- bare W(100) slab, one impact of a neutral 15 eV He atom, incident along the normal, on a line that passes 1.46 Å from W at the top and 1.59 Å from W at the top, slab at 0 K: r2SCAN molecular dynamics (remark: one trajectory, not a mean) d_max(He) below the top atom of the target (negative above it) 1.97 Å, distance of closest approach between the projectile and any W atom 1.21 Å, highest recoil energy among the slab's tungsten atoms 1.54 eV